DFT results

With r2SCAN shifted to the HSE06 gap, we obtain for KScCr2O8 (P-3m1) a direct-transition absorption onset at α = 1 × 10⁴ cm⁻¹ of 3.92 eV, a calculated optical absorption onset relative to Eg of 0.21 eV, a direct-transition absorption onset at α = 10 × 10⁴ cm⁻¹ of 3.98 eV, a direct absorption coefficient at 589 nm of 0.00 per μm and a limiting efficiency of a 0.5-micrometre-thick solar cell based on the direct absorption spectrum of 0.1 %.
Calculations on Pb2ScPaO6 (C2/m) with r2SCAN shifted to the HSE06 gap yield a direct-transition absorption onset at α = 1 × 10⁴ cm⁻¹ of 3.14 eV, a calculated optical absorption onset relative to Eg of 0.20 eV, a direct-transition absorption onset at α = 10 × 10⁴ cm⁻¹ of 4.30 eV, a direct absorption coefficient at 589 nm of 0.00 per μm and a limiting efficiency of a 0.5-micrometre-thick solar cell based on the direct absorption spectrum of 2.9 %.
Calculations on AgC4NH3I (P-1) with r2SCAN+rVV10 shifted to the HSE06 gap yield a direct-transition absorption onset at α = 1 × 10⁴ cm⁻¹ of 2.89 eV, a calculated optical absorption onset relative to Eg of 0.31 eV, a direct-transition absorption onset at α = 10 × 10⁴ cm⁻¹ of 3.47 eV, a direct absorption coefficient at 589 nm of 0.00 per μm and a limiting efficiency of a 0.5-micrometre-thick solar cell based on the direct absorption spectrum of 4.9 %.
With r2SCAN shifted to the HSE06 gap, we obtain for FeAl2Se4 (I-4) a direct-transition absorption onset at α = 1 × 10⁴ cm⁻¹ of 3.02 eV, a calculated optical absorption onset relative to Eg of 0.14 eV, a direct-transition absorption onset at α = 10 × 10⁴ cm⁻¹ of 4.43 eV, a direct absorption coefficient at 589 nm of 0.00 per μm and a limiting efficiency of a 0.5-micrometre-thick solar cell based on the direct absorption spectrum of 2.9 %.
Calculations on C9H7BrN2O4 (P2_1) with r2SCAN+rVV10 shifted to the HSE06 gap yield a direct-transition absorption onset at α = 1 × 10⁴ cm⁻¹ of 4.15 eV, a calculated optical absorption onset relative to Eg of 1.01 eV, a direct-transition absorption onset at α = 10 × 10⁴ cm⁻¹ of 4.59 eV, a direct absorption coefficient at 589 nm of 0.00 per μm and a limiting efficiency of a 0.5-micrometre-thick solar cell based on the direct absorption spectrum of 0.8 %.
Calculations on RbIO4 (I41/a) with r2SCAN shifted to the HSE06 gap yield a direct-transition absorption onset at α = 1 × 10⁴ cm⁻¹ of 4.80 eV, a calculated optical absorption onset relative to Eg of 0.23 eV, a direct-transition absorption onset at α = 10 × 10⁴ cm⁻¹ of 5.17 eV, a direct absorption coefficient at 589 nm of 0.00 per μm and a limiting efficiency of a 0.5-micrometre-thick solar cell based on the direct absorption spectrum of 0.0 %.
With r2SCAN shifted to the HSE06 gap, we obtain for CuHPO4 (R-3) a direct-transition absorption onset at α = 1 × 10⁴ cm⁻¹ of 4.23 eV, a calculated optical absorption onset relative to Eg of 0.05 eV, a direct-transition absorption onset at α = 10 × 10⁴ cm⁻¹ of 4.62 eV, a direct absorption coefficient at 589 nm of 0.00 per μm and a limiting efficiency of a 0.5-micrometre-thick solar cell based on the direct absorption spectrum of 0.0 %.
With r2SCAN+rVV10 shifted to the HSE06 gap, we obtain for RbSmSe2 (R-3m) (remark: 4f levels left out) a direct-transition absorption onset at α = 1 × 10⁴ cm⁻¹ of 3.35 eV, a calculated optical absorption onset relative to Eg of 0.69 eV, a direct-transition absorption onset at α = 10 × 10⁴ cm⁻¹ of 3.44 eV, a direct absorption coefficient at 589 nm of 0.00 per μm and a limiting efficiency of a 0.5-micrometre-thick solar cell based on the direct absorption spectrum of 1.5 %.